crystal; space group; method; result
PaFeBiO₅; C2/c, monoclinic; HSE; calculated band gap 2.40 eV
Sc₃SbN₂; P6₃/mmc, hexagonal; r²SCAN; "interband ε2 (3 eV) 4.4; interband ε2 (5 eV) 6.7"
PuAg₂Cl₆; P2₁/c, monoclinic; r2SCAN+rVV10 shifted to the HSE06 gap; "refractive index at 589 nm (nearly perpendicular to the bc plane) 1.80; refractive index at 589 nm (along b) 2.01; refractive index at 589 nm (at 9° from c) 2.01"
Hg₄Na₂K; I4/mmm, tetragonal; r²SCAN; states at the Fermi level 0.37 per eV per atom